Computed values

Q: What does transition-state theory on optB88-vdW//r2SCAN+rVV10 give for the reaction OH* + BuSH → SBu* + H2O (BuSH = butanethiol) on amorphous Si2N2O with 1.7 NH2, 3.4 OH and 3.4 NH per nm² (1.18 nm² cell, gas at 10 Pa) (remark: r2SCAN+rVV10 missed its lab check on sticking probabilities; its edge-sharing tetrahedra may be unusually reactive; one patch of a glass that a learned potential made; the slab has a lower form; with estimated vibrations)?
A: The log10 of the forward rate constant from the adsorbed state (s⁻¹) at 250 °C is -4.0.

Q: What does PBEsol + non-self-consistent spin-orbit coupling on rescaled r2SCAN geometries give for a free-standing (111) nanofilm (thickness 3.1 nm) of gold [Fm-3m] (13 atomic layers, 300 K, current along [1-21]) (remark: not checked against measurements)?
A: The G_ball/W (ΔEF = -0.2 eV) is 32.6 G₀/nm, the G_ball/W (ΔEF = -0.1 eV) is 33.4 G₀/nm, the G_ball/W (ΔEF = +0.1 eV) is 33.9 G₀/nm and the G_ball/W (ΔEF = +0.2 eV) is 34.1 G₀/nm.

Task: estimate the r2SCAN result for silica [P3121] (α-quartz structure, in hydrostatic tension) (remark: the structure may change to another form before the highest stress).
Answer: strain energy at 10% mean linear strain 256.9 meV atom⁻¹, strain energy at 12% mean linear strain 396.7 meV atom⁻¹, strain energy at 14% mean linear strain 560.1 meV atom⁻¹, strain energy at 16% mean linear strain 743.0 meV atom⁻¹, strain energy at 18% mean linear strain 941.7 meV atom⁻¹ and strain energy at 18.5% mean linear strain 993.4 meV atom⁻¹

Q: What does PBEsol give for perovskite SrTiO3 with 1 La for Sr and 1 Al for Ti in 4 formula units (lowest arrangement found, (001) film at -2% biaxial strain, space group P2, pseudocubic axes a ≤ b, single domain at 0 K and fixed strain) (remark: the same calculation in r2SCAN+rVV10 missed its lab check; for one orientation of the dopants; r2SCAN+rVV10 missed a lab check of how strain shifts anatase's soft mode; omits the quantum motion that keeps real SrTiO3 non-polar)?
A: The induced out-of-plane polarisation at a field of 1 MV/cm, in the softer sense is 7.61 μC/cm² and the energy stored per unit volume at a through-thickness field of 1 MV/cm of the softer polarity is 3.66 J/cm³.

Q: What does DD-r2SCAN give for a vacant P site adjacent to H in an interstitial position in gallium phosphide (in its lowest form at each charge) (remark: not checked against measurements)?
A: The algebraically smallest eigenvalue of Pij, the elastic dipole tensor, in the -1 charge state with EF at the valence-band edge (positive if the crystal expands) is -16.6 eV, the middle of the three eigenvalues of the elastic dipole P, charge state q = -1, Fermi level pinned at the VBM, P > 0 for expansion is -3.9 eV and the largest principal value of the elastic dipole tensor in charge state -1 with the Fermi level at the VBM (positive for lattice expansion) is 2.3 eV.

Q: What does CCSD(T)//PBE0-D3(BJ) give for the gas-phase reaction Al(tBu)3 → Al(tBu)2 + tBu (remark: not checked against measurements)?
A: The bond dissociation energy at 298 K (as an enthalpy) is 281.2 kJ/mol.

Q: What does HSE06 on r2SCAN+rVV10 geometries give for La in place of Hf at the 180° domain wall on (100) in polar orthorhombic (Pca21) HfO2 (with the tetragonal pattern reversed and the polar layers in register, charge -1, defect at (0, 0, 0) of the non-polar parent's cell, one defect per 51 Å² of wall, wall moving with oxygen crossing the cation plane) (remark: not checked against measurements; uncorrected for its images' field, which can attract the wall)?
A: The domain-wall step barrier through the defect, easier direction is 0.060 eV, the domain-wall step barrier through the defect, harder direction is 0.365 eV, the overall DW propagation barrier across the defect site (easier direction) is 0.538 eV and the highest overall energy barrier for domain-wall motion past the defect in the harder direction is 0.589 eV.

Task: estimate the RPBE on rescaled rev-vdW-DF2 geometries result for a substitutional P atom in the top layer of Cu(110) (remark: the same calculation in rev-vdW-DF2 missed its lab check on pure metals).
Answer: formation energy of substitutional P at the Cu site relative to PH3(g) − 3/2 H2(g) and Cu(s) -0.66 eV and seg. energy (ref. like site at depth 3.7 Å, negative favors this site) -1.04 eV

Q: What does HISS give for interstitial H in amorphous In-Ga-Zn oxide (In:Ga:Zn = 3:2:1) (mean over sites) (remark: a learned potential made the glass; not checked against measurements; some of its traps are shallow in r2SCAN, and may ionise in a larger cell)?
A: The relative energy of OH beside two trapped electrons with respect to the hydride (q = -1) is -0.29 eV.

Task: estimate the B3LYP-D4/C-PCM result for the second transition state in the aqueous cleavage of the Si-Si bond of Si(SiH3)2(OH)-SiH3 (a cluster model of silicon) by HF2⁻ (2 further explicit waters, etchant at 1 mol/L, associative path; at this point: Si-Si breaks).
Answer: Si–Si(leaving group) distance 3.751 Å and abs(ν_imag) 49 cm-1

Task: estimate the HSE06 result for Zr-doped wurtzite Zn0.67Mg0.33O with Zr on 4.17% of cation sites and charge-compensating vacancies on 4.17% of cation sites (stress-free, one quasi-random Zn28Mg16Zr2O48 cell) (remark: not checked against measurements).
Answer: piezoelectrically stiffened longitudinal sound velocity along the c axis 5.87 km s⁻¹

Task: estimate the HSE06-D3//r2SCAN+rVV10 result for Hf(OMe)4 adsorbed on amorphous Al2O3 with 7.2 OH per nm² (coverage 0.90 per nm², intact) (remark: not checked against measurements; partly dissociated, with a bond stretched by over 18%; one small patch, and a learned potential made the glass; counts from the monomer, though the vapour can be largely dimers; the surface is metastable, as it has a lower form; a bond of the surface opens).
Answer: adsorption energy E_ads (negative = exothermic) -2.82 eV

Task: estimate the ωB97M-V//ωB97X-D3(BJ) result for the gas-phase dissociative electron attachment e⁻ + BEtCl2 → BEtCl⁻ + Cl (remark: not checked against measurements).
Answer: thermochemical threshold at 0 K 4.55 eV

Task: estimate the r2SCAN result for a free-standing (111) nanofilm (thickness 1.78 nm) of iridium [Fm-3m] (8 atomic layers, with 7.8 F atoms/nm² adsorbed in an ordered layer on the top face) (remark: this method missed its lab check on elements' work functions).
Answer: average work function of the top and bottom surfaces 6.55 eV

Q: What does ωB97M-V//r2SCAN+rVV10 give for the etch reaction 1/2 In2O3(s) + 3 HCl(g) + 2 CO(g) → InCl3(CO)2(g) + 1.5 H2O(g) of bulk In2O3 crystal [Ia-3] (remark: only r2SCAN+rVV10 has a lab check's verdict)?
A: The total reaction energy per atom removed is -0.77 eV.

Task: estimate the ωB97M-V//r2SCAN+rVV10 result for bis(cyclopentadienyl)dimethylhafnium adsorbed on a full inhibitor layer of trimethoxy(propyl)silane (bound by Si(nPr)(OMe)3 + H* → SiC5H13O2* + CH4O; 2.5 per nm²), less one molecule per cell, on amorphous HfO2 with 6.7 OH per 100 Å² of surface (1.19 nm² cell) (remark: not checked against measurements; one patch of a glass that a learned potential made).
Answer: molecular adsorption energy (negative if bound) -1.19 eV

Q: What does rev-vdW-DF2//r2SCAN+rVV10 give for the reaction Sn (adatom) + Al (top layer) → Sn (top layer) + Al (adatom) (an adatom's exchange into the top layer) on clean AlAs(110) (1.36 nm² cell) (remark: not checked against measurements)?
A: The reaction energy (negative = exothermic) is 0.55 eV.

Task: estimate the scalar-relativistic MP2 result for an isolated system of one neutral neon atom and one neutral aluminum atom (lowest electronic state found, relative to the separate atoms) (remark: not checked against measurements).
Answer: interaction energy at a separation of 0.1 Å 9783.9 eV, interaction energy at a separation of 0.15 Å 5087.2 eV, interaction energy at a separation of 0.2 Å 3062.1 eV, interaction energy at a separation of 0.25 Å 1959.6 eV, interaction energy at a separation of 0.3 Å 1300.0 eV and interaction energy at a separation of 0.35 Å 892.6 eV

Q: What does rev-vdW-DF2 give for Al(Me-amd)(C2H5) adsorbed on Al-terminated θ-CuAl2(001) (Me-amd: N,N'-dimethylacetamidinate)?
A: The maximum C–N bond distance in the adsorbate is 1.54 Å.

Q: What does r2SCAN give for Ag hopping between interstitial positions in CuAu-I ordered In0.5Ga0.5As (an ordered alloy, path: the lowest for long-range travel, charge +1) (remark: a rival form or path lies close; not checked against measurements)?
A: The pressure derivative of the migration barrier, dE_m/dP is 3.2 Å3, the slope of migration energy vs. tensile biaxial strain in the (001) plane is -12 meV/%, the smallest (signed) strain coefficient of the migration barrier over all orientations, uniaxial tension along tetragonal [100] is -24 meV/% and the upper limit over orientations of the change in hopping barrier per unit tensile strain, uniaxially stressed along [100] of the tetragonal cell is 12 meV/%.

Task: estimate the r2SCAN+rVV10 result for the reaction Ga(Me2amd)* + F* + H(Me2amd)(g) → Ga(Me2amd)2* + HF(g) (Me2amd = N,N'-dimethylacetamidinate) at a top Ga atom (originally bonded to 5 F) on GaF3(01-12) (5-fold-coordinated site) (2.01 nm² cell) (remark: not checked against measurements; a state may be metastable).
Answer: reaction energy of the ligand uptake step 0.80 eV

Q: What does LAK on r2SCAN geometries give for a Zn atom (neighbours O at 1.82, 1.89 and 1.89 Å; nearest metal Zn at 2.71 Å; 2.44 Å from the defect) at an O vacancy (charge +2; the missing O was bonded to 4 Zn; nearest metals Zn at 2.1 Å, Zn at 2.3 Å, Zn at 2.3 Å, Zn at 2.4 Å and Zn at 2.9 Å) in amorphous Ga-Zn mixed oxide with a molar Ga-to-Zn ratio of 1:5 (remark: such values missed their lab check; a learned potential made the glass)?
A: The nuclear quadrupole coupling constant C_Q of ⁶⁷Zn is 58.1 MHz and the ηQ is 0.39.

Task: estimate the ωB97M-V/SMD//B3LYP-D4 with 12 explicit outer waters result for the aqueous half-reaction [Ru(OH)3(H2O)3]⁺ + H⁺ + e⁻ ⇌ [Ru(OH)2(H2O)4]⁺ (remark: the method's mean absolute error on like measurements is 0.19 V).
Answer: E⁰ vs. standard hydrogen electrode 1.18 V

Q: What does r2SCAN+rVV10 give for ZrCp(NMe2)3 adsorbed on AlN(0001), with NH2 on three in four of the top Al atoms and NH3 on the rest (coverage 1.00 per nm², intact) (remark: not checked against measurements; the slab has an unscreened polarization field)?
A: The adsorption energy E_ads (negative = exothermic) is -0.80 eV.